{"compound": "B_i at the Σ9(221)[1-10] STGB in RuAl (CsCl type)", "system": "solute coverage of 1.25 nm⁻²", "method": "DFT (PBEsol)", "remark": "not checked against measurements", "energy of segregation from the same kind of site in bulk RuAl to the most stable site (negative if bound) [eV]": -1.75}